Simulation summary

crystal  system  method  remark  result
Ge–Te bond oxidation in GeH2(OH)-TeGeH3 (GeTe cluster model) by aqueous Br2  3 extra explicit H2O, [etchant] = 1 M, multistep oxidation pathway  ωB97M-V/SMD//B3LYP-D4  this method missed its lab check; rough, as its top isn't a saddle  Gibbs free energy barrier at 25 °C (largest rise from the reactants or any preceding minimum) 42.5 kJ mol⁻¹; log10 of the Eyring rate constant per bond (s⁻¹) at 25 °C and 1 M etchant 5.3
interstitial O in amorphous InGaZnO4  at a site where it rests at charge 0 as a peroxide ion, with O bonded to Ga at 1.86 Å, Ga at 2.25 Å, and O bonded to Zn at 1.92 Å  DFT-r2SCAN  a learned potential made the glass; not checked against measurements, and a related check on crystals missed; a single hole may be bound too weakly; one site in one model; includes a lasting rearrangement of the glass  effective two-electron correlation energy (U_eff) 0.34 eV
bond scission of adsorbed RuO3 that gives RuO2* and O* on ruthenium (0001)  -  rev-vdW-DF2  this method puts whole depositions too far uphill  reaction energy for separately adsorbed reactants and products -0.76 eV
the gas-phase dissociation Ru(PhEt)(cod)⁺ → Ru(cod)⁺ + PhEt  PhEt: ethylbenzene, cod: 1,5-cyclooctadiene  ωB97M-V//ωB97X-D3(BJ)  not checked against measurements  ΔE_diss(0 K) 2.74 eV
gaseous SiCpMe  name: (cyclopentadienyl)(methyl)silicon  r²SCAN-D4//ωB97X-D3(BJ)  not checked against measurements  IP_vert 7.70 eV; adiabatic ionisation energy 6.92 eV; electron affinity (adiabatic, anion rearranged) 0.47 eV; vertical detachment energy of the isomerized anion 1.11 eV
amorphous Si3N4 with 4.3 NH2 and 4.3 NH per nm²  reaction N-H* + WF6 → N-WF5* + HF at a full inhibitor layer of acetic acid (bound by AcOH + NH2* → C2H3O2* + NH3; 4.3 per nm²), 1.16 nm² cell, gas at 10 Pa  transition-state theory on rev-vdW-DF2//r²SCAN+rVV10  not checked against measurements; its edge-sharing tetrahedra may be unusually reactive; one patch of a glass that a learned potential made; the slab has a lower form; with estimated vibrations  log10(net TOF / s⁻¹) at 250 °C, without competing reactions -9.2; log10(net TOF / s⁻¹) at 400 °C, without competing reactions -7.2; log10(net TOF / s⁻¹) at 550 °C, without competing reactions -5.9
gallium phosphide (GaP)  O atom occupying a P lattice site, charge +1, defect conc. 1E20 cm-3, w/o free-carrier scattering  r²SCAN + T-matrix and Boltzmann transport  this method missed its lab check on dopants that give free carriers  mean phonon-defect scattering rate τ⁻¹ at 0.5 THz from the mass perturbation V_M alone 0.00041 ns⁻¹; mean phonon-defect scattering rate τ⁻¹ at 1 THz from the mass perturbation V_M alone 0.0070 ns⁻¹; mean phonon-defect scattering rate τ⁻¹ at 1.5 THz from the mass perturbation V_M alone 0.039 ns⁻¹; mean phonon-defect scattering rate τ⁻¹ at 2 THz from the mass perturbation V_M alone 0.15 ns⁻¹; mean phonon-defect scattering rate τ⁻¹ at 3 THz from the mass perturbation V_M alone 1.4 ns⁻¹
reaction Cu(cod)* → Cu* + cod* on Cu(111)  cod: 1,5-cyclooctadiene  rev-vdW-DF2  -  copper-carbon distance in the activated complex (bond being broken) 3.76 Å; absolute value of the transition-state imaginary frequency, frozen slab 38 cm⁻¹; net adsorbate charge at the transition state from Bader analysis 0.01 e; ΔZPE‡ (forward) -0.06 eV